| Crystal | Case | Functional | Remark | Principal ¹⁴N hyperfine value (smallest in size) [MHz] | Principal ¹⁴N hyperfine value (middle in size) [MHz] | Principal ¹⁴N hyperfine value (largest in size) [MHz] | Core-polarization part of the isotropic ¹⁴N hyperfine coupling [MHz] |
|---|---|---|---|---|---|---|---|
| β-Si₃N₄ | nitrogen–silicon divacancy (V_N–V_Si), charge +1, spin 1, on the N site with 3 Si at a mean 1.73 Å, about C1 symmetry, nucleus: N with 3 Si at 1.73 to 1.75 Å, 2.61 Å from the atom with the most spin | hybrid DFT (HSE06) | - | 2.75 | 2.78 | 10.4 | -2.40 |
| hexagonal GaN | H interstitial, charge 0, spin 1/2, about C3v symmetry, nucleus: N with 4 Ga at 1.94 to 1.96 Å, 2.43 Å from the atom with the most spin, mean of 3 alike | hybrid DFT (HSE06) | this charge is never the stable one | 7.09 | 7.10 | 14.7 | -2.23 |